Computed values

Ag3BiS2Te2 in C2 by LDA => density of states N(E) averaged over approximately E_F ± 0.2 eV 0.605 states/eV per atom
V2Au in C2/m by HSE06 => density of states N(E) averaged over approximately E_F ± 0.2 eV 0.630 states/eV per atom, G_H 67.94 GPa, Young's modulus (Voigt–Reuss–Hill average) 181.2 GPa, Poisson's ratio (Voigt–Reuss–Hill average) 0.333, speed of sound (longitudinal, polycrystalline) 4.883 km/s, polycrystalline shear wave velocity 2.441 km/s
TaGe in P-6m2 by PBEsol => density of states N(E) averaged over approximately E_F ± 0.2 eV 0.424 states/eV per atom, Fermi velocity averaged over the Fermi surface 6.425 10⁵ m/s, direction-averaged Drude plasma frequency 5.829 eV, basal-plane Drude plasma energy ħω_p 5.828 eV, free-carrier plasma energy in the c direction 5.830 eV, product of resistivity and electron mean free path, averaged over directions 11.47 10⁻¹⁶ Ω m²
Y2C electride in R-3m by MS0 => density of states N(E) averaged over approximately E_F ± 0.2 eV 0.692 states/eV per atom, Fermi velocity averaged over the Fermi surface 1.992 10⁵ m/s